Simulation summary

Task: estimate the r²SCAN+rVV10 result for the reaction OH* + aniline → NHPh* + H2O (surface group's replacement) on hexagonal La2O3(0001) hydroxylated to 10.0 OH/nm² (1.20 nm² slab cell) (remark: not checked against measurements).
Answer: ΔE_rxn from the separated reactants to the separated products, at the most favourable site found 0.31 eV

Q: What does optB88-vdW//rev-vdW-DF2 give for *HCOOH → *HCOO + *H on Ru(0001) predosed with oxygen to 9.8 atoms nm⁻² (simulation cell of 1.02 nm² in the surface plane) (remark: not checked against measurements)?
A: The energy of reaction with all species adsorbed separately is -0.31 eV.

Q: What does r²SCAN+rVV10//rev-vdW-DF2 give for the dissociation of adsorbed SiH4 into adsorbed SiH3 and H on I-covered, Si-terminated tetragonal MoSi2(112) (6.5 I nm⁻²) (simulation cell of 1.24 nm² in the surface plane) (remark: not checked against measurements; the surface itself rearranges; the layer rearranges into a lower form than its reference; the layer has a lower arrangement that the search missed)?
A: The energy of reaction with all species adsorbed separately is 0.12 eV.

Q: What does ωB97M-V//r²SCAN+rVV10 give for the etch step *HfCl + HCl(g) → *HfCl-Cl + H (on 1 O), where Cl is shared with Hf (HCl splitting its H-Cl bond; once the site has reacted with 1 HCl) on clean monoclinic HfO2(-111) surface (lateral cell area of 1.31 nm²) (remark: not checked against measurements; other bonds change too; the product isn't quite the equation's)?
A: The reaction energy relative to the separated reactants is -1.10 eV.

Task: estimate the RPBE//rev-vdW-DF2 result for the reaction Hf(cyclo[CCHCHCHCH])Cp(NH)* → Hf(cyclo[CCHCHCHCH])(NH)* + (Cp)* on Hf/N-terminated HfN(100) (remark: this method puts whole depositions too far uphill).
Answer: energy of reaction with all species adsorbed separately 0.49 eV

Q: What does optB88-vdW//rev-vdW-DF2 give for *CH3CH2I → *C2H5 + *I on Mo(110) predosed with fluorine to 10.7 atoms nm⁻² (simulation cell of 1.12 nm² in the surface plane) (remark: not checked against measurements; the layer rearranges into a higher form than its reference, and a lower one may exist; the layer has a lower arrangement that the search missed)?
A: The energy of reaction with all species adsorbed separately is -1.48 eV.

Task: estimate the optB88-vdW//rev-vdW-DF2 result for Al(acac)(CH3)(ads) → Al(CH3)(ads) + acac(ads) on Rh(100) (acac: acetylacetonate) (remark: this method puts whole depositions too far uphill).
Answer: energy of reaction with all species adsorbed separately 0.67 eV

Q: What does rev-vdW-DF2//r²SCAN+rVV10 give for the ligand transfer F* + Ga(NMe2)3 → NMe2* + GaF(NMe2)2, which hands NMe2 to a top Al atom (originally bonded to 3 O and 3 F) on fluorinated α-Al2O3(0001) with 15.3 F/nm² (lateral cell area of 1.37 nm²) (remark: not checked against measurements; a surface atom is also pulled from its site; the product has a lower form)?
A: The reaction energy from the separated reactants to the separated products is 2.42 eV.

Task: estimate the r²SCAN+rVV10//rev-vdW-DF2 result for the reaction Al(N(CH3)2)Cl* → Al(N(CH3)2)* + Cl* on Al-terminated NiAl(100) (remark: this method puts whole depositions too far uphill).
Answer: energy of reaction with all species adsorbed separately -0.05 eV

Task: estimate the RPBE//rev-vdW-DF2 result for the surface step Al(Me-amd)(CH3)* → Al(CH3)* + Me-amd* on the Al/Ru-terminated RuAl(110) surface (Me-amd: N,N'-dimethylacetamidinate) (remark: this method puts whole depositions too far uphill).
Answer: energy of reaction with all species adsorbed separately -0.15 eV

Q: What does r²SCAN+rVV10//rev-vdW-DF2 give for the I dissociation step SiIN(C(CH3)(NCH(CH3)2))(CH(CH3)2)(ad) → SiN(C(CH3)(NCH(CH3)2))(CH(CH3)2)(ad) + I(ad) on the Co/Si-terminated CoSi2(110) slab (remark: not checked against measurements)?
A: The energy of reaction with all species adsorbed separately is -1.13 eV.

Task: estimate the rev-vdW-DF2//r²SCAN+rVV10 result for the reaction O-Al(iBu)2* + H → O-Al(iBu)* + isobutane (ligand's removal by a hydrogen atom; following O-H* + Al(iBu)3 → O-Al(iBu)2* + isobutane; the grafted Al is bonded to one O and one OH of the surface) on α-cristobalite SiO2(101) slab with 4.9 single Si–OH groups per square nanometer of surface (periodic cell with a 1.63 nm² cross section) (remark: not checked against measurements).
Answer: reaction energy from separated reactants to separated products -1.01 eV, reaction energy ΔE_r before product desorption, referenced to the separated reactants -1.30 eV and volatile by-product desorption energy 0.29 eV

Task: estimate the r²SCAN+rVV10//rev-vdW-DF2 result for the reaction AlH(CH3)2I* → Al(CH3)2I* + H* on Al/Cu-terminated θ-CuAl2(101) (remark: this method puts whole depositions too far uphill; a bond is so stretched that an adsorbate may be little more than its pieces; an adsorbate has partly split).
Answer: energy of reaction with all species adsorbed separately 0.05 eV

Task: estimate the HSE06-D3(BJ)//r²SCAN+rVV10 result for the etch step (*Si)2(*SiH)SiH + H2O2(g) → (*Si)(*SiH)SiH(OH) + *Si(OH) (H2O2 breaking the Si-Si back bond; biaxially strained by +2%) on dimerized Si(100)-(2×1) with one terminal Si-H bond per dimer atom (periodic slab with a lateral area of 1.23 nm²) (remark: not checked against measurements).
Answer: product energy relative to the separated reactants -4.17 eV

Q: What does ωB97M-V//r²SCAN+rVV10 give for the etch step HCl(g) → Cl (on 2 Sr) + H (on 1 OH), with the surface's Sr-O parted (HCl splitting its H-Cl bond, starting over Sr and O) on hydroxylated tetragonal SrTiO3(001) with SrO termination, carrying 3.3 OH in Sr–Sr bridge sites and 3.3 lattice OH per square nanometre (lateral cell area of 1.21 nm²) (remark: not checked against measurements; the surface is metastable, as it has a lower form)?
A: The reaction energy relative to the separated reactants is -1.75 eV and the E_product − E_reactants for the same dissociation (reactants separated, product the lowest in energy found and possibly bonded otherwise than written) is -2.15 eV.

Task: estimate the RPBE//rev-vdW-DF2 result for the reaction IrO(hfac)* → Ir(hfac)* + O* on Ir(100) (hfac: hexafluoroacetylacetonate) (remark: this method puts whole depositions too far uphill).
Answer: energy of reaction with all species adsorbed separately 0.01 eV